r2SCAN on HSE06 geometries run on rutile SnO2 [P42/mnm], Cd on Sn's site, charge +1, spin 3/2, about C1 symmetry, nucleus: Sn with 6 O at 2.05 to 2.07 Å, 3.77 Å from the atom with the most spin, mean of 2 alike (remark: the isotropic part lacks core polarization) finished: isotropic component of the tin-119 hyperfine tensor = 47.4 MHz, anisotropic ¹¹⁹Sn hyperfine coupling constant b (A∥ = a + 2b) = -0.95 MHz